At the r2SCAN-D4/SMD//B3LYP-D4 level, the reaction of aqueous HF with Si(GeH3)(SiH3)2-H (a cluster model of SiGe) that breaks the Si-H bond (3 additional explicit water molecules, 1 M etchant, associative mechanism) (remark: this method missed its lab check; the change with temperature is unreliable) shows a log10(k_Eyring/s⁻¹) per bond at 80 °C with 1 mol/L etchant of -0.1. According to PBE0-D3(BJ)/SMD//B3LYP-D4, the In-O cleavage reaction in the wet etch of In silicate by aqueous OH⁻ (model cluster In(OH)2(H2O)-OSi(OH)3) (hydrolysis reaction, 3 additional explicit waters, etchant concentration 1 mol/L) (remark: this method missed its lab check; the change with temperature is unreliable; the metal has fewer neighbors than in many solids, so may react far more easily than its film; the metal may hold too few waters; ωB97M-V's barriers on metals are below measured ones; forms with a further bridge, which can be much lower, were left out) has a log10(k_Eyring/s⁻¹) per bond at 80 °C with 1 mol/L etchant of 10.0. At the LC-ωPBE-D3(BJ)/SMD//B3LYP-D4 level, the aqueous cleavage of the Al-O bond of Al(OH)2(H2O)-OAl(OH)2(H2O) (a cluster model of Al2O3) by oxalic acid (explicit solvation by 3 further H2O, 1 mol dm⁻³ etchant, mechanism in which the metal first coordinates the new ligand) (remark: this method missed its lab check; the change with temperature is unreliable; the metal has fewer neighbors than in many solids, so may react far more easily than its film; the metal may hold too few waters; ωB97M-V's barriers on metals are below measured ones; forms with a further bridge, which can be much lower, were left out) shows a log10(k_Eyring/s⁻¹) per bond at 80 °C with 1 mol/L etchant of 0.8. At the PBE0-D3(BJ)/SMD//B3LYP-D4 level, the attack of an F⁻ ion on Ge(GeH3)3–H (a cluster mimicking germanium) with Ge–H bond cleavage under aqueous conditions (3 additional explicit water molecules, 1 M etchant, direct pathway without adduct formation) (remark: this method missed its lab check; the change with temperature is unreliable; ωB97M-V's barriers for Ge and SiGe are far above those from measured etch rates) shows a log10(k_Eyring/s⁻¹) per bond at 80 °C with 1 mol/L etchant of -13.7. According to ωB97M-V/C-PCM//B3LYP-D4, the aqueous cleavage of the Si-O bond of Si(OSiH3)2(OH)-OSiH3 (a cluster model of SiO2) by water (helped by H3PO4) (3 further explicit waters, etchant at 1 mol/L, associative path) (remark: this method missed its lab check; the change with temperature is unreliable) has a log10(k_Eyring/s⁻¹) per bond at 80 °C with 1 mol/L etchant of 0.8 and a log10(k_Eyring/s⁻¹) per bond at 160 °C with 1 mol/L etchant of 0.9. According to ωB97M-V/C-PCM//B3LYP-D4, Si-Ge bond breaking by F⁻(aq) in SiGe modeled as a SiH(GeH3)(SiH3)-GeH3 cluster (3 additional explicit water molecules, 1 M etchant, associative mechanism) (remark: this method missed its lab check; the change with temperature is unreliable; ωB97M-V's barriers for Ge and SiGe are far above those from measured etch rates) has a log10(k_Eyring/s⁻¹) per bond at 80 °C with 1 mol/L etchant of -1.4. According to r2SCAN-D4/SMD//B3LYP-D4, the aqueous cleavage of the Si-N bond of Si(OH)2-NH in the ring Si(OH)2NH(SiH2NH) (a cluster model of silicon nitride) by HF2⁻ (3 further explicit waters, etchant at 1 mol/L, associative path) (remark: this method missed its lab check; the change with temperature is unreliable; ωB97M-V's Si-N barriers are far below those from measured etch rates) has a log10(k_Eyring/s⁻¹) per bond at 80 °C with 1 mol/L etchant of 6.5. According to PBE0-D3(BJ)/SMD//B3LYP-D4, the cleavage of the Ge-H bond in Ge(GeH3)2(OH)-H (Ge cluster model) by aqueous HF2⁻ (3 additional explicit water molecules, 1 M etchant, associative mechanism) (remark: this method missed its lab check; the change with temperature is unreliable; ωB97M-V's barriers for Ge and SiGe are far above those from measured etch rates) has a log10(k_Eyring/s⁻¹) per bond at 80 °C with 1 mol/L etchant of -5.7. According to ωB97M-V/C-PCM//B3LYP-D4, the aqueous cleavage of the Si-N bond of Si(OH)3-NHSiH3 (a cluster model of silicon nitride) by HO2⁻ (keeping its O-O bond) (3 additional explicit water molecules, 1 M etchant, associative mechanism) (remark: this method missed its lab check; the change with temperature is unreliable; ωB97M-V's Si-N barriers are far below those from measured etch rates) has a log10(k_Eyring/s⁻¹) per bond at 80 °C with 1 mol/L etchant of 4.4. According to ωB97M-V/C-PCM//B3LYP-D4, aqueous-phase Si–H bond scission by NH3 in the native silicon oxide model cluster Si(OSiH3)3-H (3 additional explicit water molecules, 1 M etchant, associative mechanism) (remark: this method missed its lab check; the change with temperature is unreliable) has a log10(k_Eyring/s⁻¹) per bond at 80 °C with 1 mol/L etchant of -10.0. According to r2SCAN-D4/SMD//B3LYP-D4, the reaction in water of the HF2⁻ anion with the silicon nitride model compound SiF3-NH2 to break the Si–N bond (3 additional explicit water molecules, 1 M etchant, associative mechanism) (remark: this method missed its lab check; the change with temperature is unreliable; another path, with a much lower barrier, may be taken instead; ωB97M-V's Si-N barriers are far below those from measured etch rates) has a log10(k_Eyring/s⁻¹) per bond at 80 °C with 1 mol/L etchant of 5.7. According to ωB97M-V/C-PCM//B3LYP-D4, the wet-etch step in which liquid water breaks the SiH(OH)-Si bond on a Si(100)-like edge of the H-capped Si10 cage (direct reaction in pure water with 3 more waters included explicitly, no intermediate adduct) (remark: this method missed its lab check; the change with temperature is unreliable) has a log10 of the per-bond transition state theory rate in s⁻¹ at 80 °C in pure H2O of -1.4 and a log10 of the per-bond transition state theory rate in s⁻¹ at 160 °C in pure H2O of -0.4. According to ωB97M-V/C-PCM//B3LYP-D4, the aqueous cleavage of the Si-N bond of Si(NH2)2F-NH2 (a cluster model of silicon nitride) by OH⁻ (3 further explicit waters, etchant at 1 mol/L, associative path) (remark: this method missed its lab check; the change with temperature is unreliable; ωB97M-V's Si-N barriers are far below those from measured etch rates) has a log10(k_Eyring/s⁻¹) per bond at 80 °C with 1 mol/L etchant of 0.8. According to ωB97M-V/C-PCM//B3LYP-D4, the aqueous cleavage of the Si-O bond of Si(OSiH3)(OH)2-OSiH3 (a cluster model of SiO2) by HCl (3 further explicit waters, etchant at 1 mol/L, its parts already together, associative path) (remark: this method missed its lab check; the change with temperature is unreliable) has a base-10 logarithm of the per-bond Eyring rate in s⁻¹ at 80 °C and a pre-associated etchant concentration of 1 mol L⁻¹ of -1.0. According to r2SCAN-D4/SMD//B3LYP-D4, Ge-Ge bond cleavage by HF in the germanium cluster model GeH2(OH)-GeH3 in water (3 additional explicit water molecules, 1 M etchant, associative mechanism) (remark: this method missed its lab check; the change with temperature is unreliable; ωB97M-V's barriers for Ge and SiGe are far above those from measured etch rates) has a log10(k_Eyring/s⁻¹) per bond at 80 °C with 1 mol/L etchant of -8.4. At the LC-ωPBE-D3(BJ)/SMD//B3LYP-D4 level, the aqueous oxidation of the Si-Si bond of Si(OH)-Si under the dimer of a nine-atom cage cut from Si(100) and capped with H (a cluster model of silicon) by HO2⁻ (stepwise oxidative pathway, 1 M etchant, 3 added explicit waters) (remark: this method missed its lab check; the change with temperature is unreliable) shows a log10(k_Eyring/s⁻¹) per bond at 80 °C with 1 mol/L etchant of 4.1. According to ωB97M-V/C-PCM//B3LYP-D4, Ge-N cleavage by aqueous OH⁻ etchant on surface-oxidized Ge nitride (surface cluster model Ge(OH)3-NHGe(OH)3) (3 additional explicit water molecules, 1 M etchant, associative mechanism) (remark: this method missed its lab check; the change with temperature is unreliable) has a log10(k_Eyring/s⁻¹) per bond at 80 °C with 1 mol/L etchant of 8.5. According to PBE0-D3(BJ)/SMD//B3LYP-D4, Ge–S bond cleavage in GeH2(OH)-SGeH3 (a cluster model of GeS2) by HCl in aqueous solution (3 additional explicit water molecules, 1 M preassociated etchant, direct pathway without adduct formation) (remark: this method missed its lab check; the change with temperature is unreliable) has a base-10 logarithm of the per-bond Eyring rate in s⁻¹ at 80 °C and a pre-associated etchant concentration of 1 mol L⁻¹ of 3.3. At the PBE0-D3(BJ)/SMD//B3LYP-D4 level, the Nb–N bond-breaking step in wet etching of surface-oxidized niobium nitride by aqueous HF with H3O⁺ (NbO(OH)2-NHNbO(OH)2 cluster) (3 additional explicit water molecules, 1 M preassociated etchant, incoming ligand binds to the metal first) (remark: this method missed its lab check; the change with temperature is unreliable; the metal has fewer neighbors than in many solids, so may react far more easily than its film; the metal may hold too few waters; ωB97M-V's barriers on metals are below measured ones; forms with a further bridge, which can be much lower, were left out) shows a base-10 logarithm of the per-bond Eyring rate in s⁻¹ at 80 °C and a pre-associated etchant concentration of 1 mol L⁻¹ of 6.9. At the PBE0-D3(BJ)/SMD//B3LYP-D4 level, oxidative attack by aqueous H2O2 on the Ge–H bond of the Ge model cluster GeH(GeH3)2-H (microsolvated by 3 additional waters, 1 mol/L etchant, concerted oxidation) (remark: this method missed its lab check; the change with temperature is unreliable; B3LYP-D4 and ωB97M-V disagree, so the saddle may be misplaced; ωB97M-V's barriers for Ge and SiGe are far above those from measured etch rates) shows a log10(k_Eyring/s⁻¹) per bond at 80 °C with 1 mol/L etchant of -6.8. At the ωB97M-V/C-PCM//B3LYP-D4 level, the Ti–N hydrolysis step in wet etching of surface-oxidized titanium nitride by aqueous acid (H3O⁺ on the Ti(OH)3-NHTi(OH)3 cluster) (hydrolysis reaction, 3 additional explicit waters, etchant concentration 1 mol/L) (remark: this method missed its lab check; the change with temperature is unreliable; the metal has fewer neighbors than in many solids, so may react far more easily than its film; the metal may hold too few waters; ωB97M-V's barriers on metals are below measured ones; forms with a further bridge, which can be much lower, were left out) shows a log10(k_Eyring/s⁻¹) per bond at 80 °C with 1 mol/L etchant of 8.9 and a log10(k_Eyring/s⁻¹) per bond at 160 °C with 1 mol/L etchant of 10.0. According to DLPNO-CCSD(T)/CBS//B3LYP-D4 plus ωB97M-V/SMD solvation, the aqueous oxidation of the Si-B bond of Si(OH)3-BH3⁻ (a cluster model of boron-doped silicon) by H2O2 (microsolvated by 3 additional waters, 1 mol/L etchant, concerted oxidation) (remark: this method missed its lab check; the change with temperature is unreliable; B3LYP-D4 and ωB97M-V disagree, so the saddle may be misplaced) has a log10(k_Eyring/s⁻¹) per bond at 80 °C with 1 mol/L etchant of -6.6. At the r2SCAN-D4/SMD//B3LYP-D4 level, the aqueous cleavage of the Si-Sb bond of SiH2(OH)-SbH2 (a cluster model of antimony-doped silicon) by F⁻ (3 additional explicit water molecules, 1 M etchant, associative mechanism) (remark: this method missed its lab check; the change with temperature is unreliable) shows a log10(k_Eyring/s⁻¹) per bond at 80 °C with 1 mol/L etchant of 5.1. According to LC-ωPBE-D3(BJ)/SMD//B3LYP-D4, the aqueous cleavage of the Si-Ge bond of Si(GeH3)(OH)2-GeH3 (a cluster model of SiGe) by HF with acetic acid (3 further explicit waters, etchant at 1 mol/L, its parts already together, associative path) (remark: this method missed its lab check; the change with temperature is unreliable; ωB97M-V's barriers for Ge and SiGe are far above those from measured etch rates) has a base-10 logarithm of the per-bond Eyring rate in s⁻¹ at 80 °C and a pre-associated etchant concentration of 1 mol L⁻¹ of 0.7.